Compound; System; Theory; Remark; Result
OH-terminated amorphous Al2O3 (7.2 OH nm⁻²); "reaction [C6H4N3]* + MoO2Cl2 → Cl* + [C6H4N3]MoO2Cl at a full inhibitor layer of benzotriazole (bound by benzotriazole + OH* → C6H4N3* + H2O; 3.6 per nm²), supercell area of 1.11 nm²"; r2SCAN+rVV10; "not checked against measurements; from a constrained structure, not a true saddle; one patch of a glass that a learned potential made; the slab has a lower form; the top may be a constrained point on the way into the layer"; "ΔE‡ relative to the separated reactants 1.50 eV; activation energy from the adsorbed state 2.00 eV"
OH-terminated amorphous HfO2 (6.7 OH nm⁻²); "reaction O-H* + Hf(OtBu)4 → O-Hf(OtBu)3* + tBuOH (Hf(OtBu)4 = tetrakis(tert-butoxo)hafnium) at a full inhibitor layer of butylphosphonic acid (bound by BuPO3H2 + OH* → PC4H10O3* + H2O; 3.3 per nm²), less one molecule per cell,, supercell area of 1.19 nm²"; HSE06-D3(BJ)//r2SCAN+rVV10; "not checked against measurements; a surface atom is drawn up, over an unknown barrier; an unconfirmed saddle; one patch of a glass that a learned potential made"; "ΔE‡ relative to the separated reactants -0.34 eV; TS energy on the inhibited surface relative to that on the uninhibited surface, each at its best site 1.79 eV"
bare molybdenum(110); "reaction [C4H9S]* + Mo(NMe2)4 → NMe2* + [C4H9S]Mo(NMe2)3 (Mo(NMe2)4 = tetrakis(dimethylamido)molybdenum) at a full inhibitor layer of butanethiol (bound by BuSH → C4H9S* + ½ H2; 5.9 per nm²), supercell area of 1.54 nm²"; optB88-vdW//r2SCAN+rVV10; "not checked against measurements; an inhibitor lifts off the surface, over an unknown barrier; from a constrained structure, not a true saddle"; "ΔE‡ relative to the separated reactants 6.44 eV; activation energy from the adsorbed state 7.09 eV"
OH-terminated amorphous TiO2 (4.1 OH nm⁻²); reaction O-H* + MoCl5 → O-MoCl4* + HCl, supercell area of 1.46 nm²; r2SCAN+rVV10; "this method missed its lab check on barriers; one patch of a glass that a learned potential made"; ΔE‡ relative to the separated reactants -0.98 eV
NH2/NH-terminated amorphous Si3N4 (4.3 NH2/nm², 4.3 NH/nm²); "reaction [C5HF6O2]* + Hf(NMe2)4 → NMe2* + [C5HF6O2]Hf(NMe2)3 (Hf(NMe2)4 = tetrakis(dimethylamido)hafnium) at a full inhibitor layer of hexafluoroacetylacetone (enol) (bound by Hhfac + NH2* → C5HO2F6* + NH3; 1.7 per nm²), supercell area of 1.16 nm²"; rev-vdW-DF2//r2SCAN+rVV10; "not checked against measurements; its edge-sharing tetrahedra may be unusually reactive; one patch of a glass that a learned potential made; the slab has a lower form"; "ΔE‡ relative to the separated reactants 1.57 eV; activation energy from the adsorbed state 2.15 eV; ΔE_rxn (separated reactants → adsorbed products) -1.83 eV; reaction energy to the fully separated products, referenced to the separated reactants -0.92 eV"
bare TiN(100) surface; "reaction Ru(tmm)(CO)3 → Ru(tmm)(CO)2* + CO* (Ru(tmm)(CO)3 = tricarbonyl(trimethylenemethane)ruthenium) at a full inhibitor layer of N,N-dimethylaniline (bound by PhNMe2 → C8H10N* + ½ H2; 2.2 per nm²), supercell area of 1.78 nm²"; optB88-vdW//r2SCAN+rVV10; not checked against measurements; "ΔE‡ relative to the separated reactants 1.27 eV; TS energy on the inhibited surface relative to that on the uninhibited surface, each at its best site 1.85 eV; ΔE_rxn (separated reactants → adsorbed products) 0.58 eV"
bare tungsten(110); "reaction Hf(OiPr)4 → Hf(OiPr)3* + OiPr* (Hf(OiPr)4 = tetraisopropoxohafnium) at a full inhibitor layer of butanethiol (bound by BuSH → C4H9* + S* + ½ H2; 2.7 per nm²), less one molecule per cell,, supercell area of 1.48 nm²"; optB88-vdW//r2SCAN+rVV10; "not checked against measurements; a higher saddle may lie on the way; an unconfirmed saddle; the inhibitors move aside, over an unknown barrier"; "ΔE‡ relative to the separated reactants -1.40 eV; activation energy from the adsorbed state 0.81 eV; TS energy on the inhibited surface relative to that on the uninhibited surface, each at its best site 1.66 eV"
amorphous SiO2 with 4.1 OH per nm²; "reaction O-[C4H12NSi]* + MoF6 → O-MoF5* + [C4H12NSi]F at a full inhibitor layer of bis(dimethylamino)dimethylsilane (bound by SiMe2(NMe2)2 + H* → SiC4H12N* + C2H7N; 2.1 per nm²), less one molecule per cell,, 1.45 nm² cell"; rev-vdW-DF2//r2SCAN+rVV10; "not checked against measurements; its electronic state is in doubt; one patch of a glass that a learned potential made; the reference layer relaxed to a lower form; the slab has a lower form"; "ΔE‡ relative to the separated reactants 1.65 eV; activation energy from the adsorbed state 2.06 eV"
bare Ru(0001); "reaction C6H15O3Si* + H2 → Si(nPr)(OMe)3 + H* at a full inhibitor layer of trimethoxy(propyl)silane (bound by Si(nPr)(OMe)3 → SiC6H15O3* + ½ H2; 1.9 per nm²), 1.57 nm² cell"; r2SCAN+rVV10; "this method missed its lab check on layers' densities and losses; a barrierless path may exist; a higher saddle may lie on the way; the reference surface relaxed to a lower form"; "ΔE‡ relative to the separated reactants -0.39 eV; maximum activation energy from any minimum along the reaction path 0.66 eV"
bare cobalt(0001); "reaction Ru(tmm)(CO)3 → C7H5O3Ru* + H* (by C-H scission; Ru(tmm)(CO)3 = tricarbonyl(trimethylenemethane)ruthenium) at a full inhibitor layer of ethanol (bound by EtOH → C2H5O* + ½ H2; 5.4 per nm²), less one molecule per cell,, supercell area of 1.47 nm²"; optB88-vdW//r2SCAN+rVV10; "not checked against measurements; the inhibitors move aside, over an unknown barrier; the reference layer relaxed to a lower form; the top may be a constrained point on the way into the layer"; "ΔE‡ relative to the separated reactants 0.42 eV; TS energy on the inhibited surface relative to that on the uninhibited surface, each at its best site 2.39 eV"
phosphosilicate glass with one P to eight Si (modelled as Si32P4O74); reaction Si-O + NH3 → Si-NH2 + H-O of one molecule with one Si-O bond, lowest found in a search over such bonds; r2SCAN+rVV10; "barely checked against measurements; the glass is a bond-switching model; probably about 0.2 eV too low, to judge by coupled cluster on molecules; a higher saddle may lie on the way"; energy of the transition state with respect to the separated reactants (free molecule and glass) 0.34 eV
bare copper(111); "reaction [C6H6N]* + TaCl5 → Cl* + [C6H6N]TaCl4 at a full inhibitor layer of aniline (bound by aniline → C6H6N* + ½ H2; 5.4 per nm²), less one molecule per cell,, supercell area of 1.48 nm²"; r2SCAN+rVV10; "not checked against measurements; a higher saddle may lie on the way; a lower path may exist; an unconfirmed saddle"; "ΔE‡ relative to the separated reactants 1.68 eV; activation energy from the adsorbed state 2.15 eV"
hydroxylated monoclinic ZrO2(-111), with 4.5 bridging OH per nm²; "reaction O-H* + HfCl4 → O-HfCl3* + HCl at a full inhibitor layer of (dimethylamino)trimethylsilane (bound by SiMe3(NMe2) + H* → SiC3H9* + C2H7N; 3.0 per nm²), 1.33 nm² cell"; ωB97M-V//r2SCAN+rVV10; "not checked against measurements; a higher saddle may lie on the way; from a constrained structure, not a true saddle; the true top may be higher"; "ΔE‡ relative to the separated reactants 0.43 eV; activation energy from the adsorbed state 0.83 eV; TS energy on the inhibited surface relative to that on the uninhibited surface, each at its best site 2.84 eV"
OH-terminated amorphous Ta2O5 (4.7 OH nm⁻²); "reaction O-H* + MoO2Cl2 → O-MoO2Cl* + HCl at a full inhibitor layer of (dimethylamino)trimethylsilane (bound by SiMe3(NMe2) + H* → SiC3H9* + C2H7N; 3.9 per nm²), less one molecule per cell,, supercell area of 1.27 nm²"; optB88-vdW//r2SCAN+rVV10; "not checked against measurements; one patch of a glass that a learned potential made; the slab has a lower form"; "ΔE‡ relative to the separated reactants 0.04 eV; activation energy from the adsorbed state 0.86 eV; TS energy on the inhibited surface relative to that on the uninhibited surface, each at its best site 1.30 eV; ΔE_rxn (separated reactants → adsorbed products) -0.67 eV; reaction energy to the fully separated products, referenced to the separated reactants -0.32 eV"
bare C54-phase TiSi2(001); "reaction HfCl4 → HfCl3* + Cl* at a full inhibitor layer of acetic acid (bound by AcOH → C2H3O2* + H*; 3.2 per nm²), supercell area of 1.57 nm²"; optB88-vdW//r2SCAN+rVV10; "not checked against measurements; from a constrained structure, not a true saddle; the slab has a lower form"; "ΔE‡ relative to the separated reactants -1.20 eV; activation energy from the adsorbed state 0.46 eV; TS energy on the inhibited surface relative to that on the uninhibited surface, each at its best site 2.01 eV"